DFT results

GGA-PBEsol predicts that Mg3Sr (space group Fm-3m, no. 225) has an electronic density of states near the Fermi level (within about 0.2 eV) of 0.689 states/eV per atom, a Fermi velocity averaged over the Fermi surface of 5.092 10⁵ m/s, a direction-averaged ω_p of 4.400 eV and a product of resistivity and electron mean free path, averaged over directions of 16.09 10⁻¹⁶ Ω m².
LAK predicts that AgCu (space group Pm-3m, no. 221) (same cell size and shape as PdCu) has an electronic density of states near the Fermi level (within about 0.2 eV) of 0.293 states/eV per atom.
r2SCAN+SOC predicts that K2SrIn (space group P4/mmm, no. 123) has an electronic density of states near the Fermi level (within about 0.2 eV) of 1.086 states/eV per atom.
HISS gives C15 TaV2 (-2% [110] uniaxial strain) an electronic density of states near the Fermi level (within about 0.2 eV) of 0.952 states/eV per atom, an energy relative to the unstrained structure of 0.034 meV per atom and a uniaxial stress (+ tensile, − compressive) of -0.908 GPa.